PBEsol run on MgCd3Zn2O6 (#8) finished: energy of formation = -1.41 eV/atom
r2SCAN run on Y2ScSb3 (#71) (remark: doubtful: it includes the strain energy of another functional's geometry) finished: energy of formation = -1.30 eV/atom
TPSS run on Al3In3WO12 (#146) (remark: doubtful: it includes the strain energy of another functional's geometry) finished: energy of formation = -2.20 eV/atom
PET-OMAD-S (machine-learned potential) run on bulk Janus 3R-MoSSe (remark: doubtful: it includes the strain energy of another functional's geometry) finished: energy of formation = -0.84 eV/atom
r2SCAN run on ordered Zn0.75Cd0.25Te (#221) finished: energy of formation = -0.24 eV/atom
PBE+D3(BJ) run on ordered Hf0.75Ti0.25S2 (#10), nanosheet, 1 layer finished: energy of formation = -1.53 eV/atom
PET-OMAD-S (machine-learned potential) run on Ta5Sb2As2 (#12) finished: energy of formation = -0.40 eV/atom
optB88-vdW run on MgYAg (#189) (remark: doubtful: it includes the strain energy of another functional's geometry) finished: energy of formation = -0.32 eV/atom
SevenNet-0 (machine-learned potential) run on Cd2MgS3 (#156) finished: energy of formation = -0.89 eV/atom
MACE-MPA-0 (machine-learned potential) run on WMo2 (P-3m1) finished: energy of formation = 0.00 eV/atom
rev-vdW-DF2 run on ordered In0.75Ga0.25Se, nanosheet finished: energy of formation = -0.44 eV/atom
PBEsol run on chalcopyrite MgSiAs2 finished: energy of formation = -0.29 eV/atom
vdW-DF run on rhombohedral Bi2Se3 (R-3m) (remark: doubtful: it includes the strain energy of another functional's geometry) finished: energy of formation = -0.35 eV/atom; vs experiment: formation enthalpy -33.9 kcal/mol (298 K, vapour pressure)
r²SCAN+SOC run on Ge2SbInS5 (#156), nanosheet, 1 layer (remark: doubtful: it includes the strain energy of another functional's geometry) finished: energy of formation = -0.33 eV/atom
PBE+D3(BJ) run on Hf3Se5Te (#8), nanosheet, 1 layer finished: energy of formation = -1.14 eV/atom
LDA run on NbSSe (#164) (remark: doubtful: it includes the strain energy of another functional's geometry) finished: energy of formation = -1.07 eV/atom
revPBE+D3(BJ) run on Al2In2Sb3As (Cmm2) (remark: doubtful: it includes the strain energy of another functional's geometry) finished: energy of formation = -0.04 eV/atom
PBEsol run on MgCdZn2Se2S2 (#8) finished: energy of formation = -0.84 eV/atom
PBEsol run on Sc3BiO4Se2 (#38) finished: energy of formation = -2.45 eV/atom
PBEsol run on NaBiTiSnO6 (#146) finished: energy of formation = -2.07 eV/atom
LDA run on ordered In0.75Ga0.25Sb (#215) finished: energy of formation = -0.08 eV/atom
MACE-MPA-0 (machine-learned potential) run on SnPb5Cd2Se2Te6 (#69) finished: energy of formation = -0.41 eV/atom
PET-OMat-S (machine-learned potential) run on PbBrI (P3m1) (remark: doubtful: it includes the strain energy of another functional's geometry) finished: energy of formation = -0.93 eV/atom
PBEsol run on MgZnO2 (Pmc21) finished: energy of formation = -2.11 eV/atom
PBE+D3(BJ) run on TaNbW2S4Se4 (#187) finished: energy of formation = -0.88 eV/atom
MACE-MPA-0 (machine-learned potential) run on Al3AsN2 (#36) finished: energy of formation = -0.96 eV/atom
LDA run on Sr2Pb2As3Cl3 (Cm) (remark: doubtful: it includes the strain energy of another functional's geometry) finished: energy of formation = -1.13 eV/atom
PBE run on ZrSiO4 (#141) finished: energy of formation = -3.11 eV/atom; vs experiment: formation enthalpy -2033.4 kJ/mol (zircon)
AM05 run on wurtzite ZnTe finished: energy of formation = -0.28 eV/atom; vs experiment: ZnTe (zincblende, F-43m): formation enthalpy -119.2 kJ/mol (298 K)
PBE run on Ba4Hf2ZrPbO12 (I4/mmm) finished: energy of formation = -2.90 eV/atom
PBEsol run on NbPt2 (#71) finished: energy of formation = -0.74 eV/atom
r2SCAN run on ordered Sn0.5Si0.5 (#44) finished: energy of formation = 0.21 eV/atom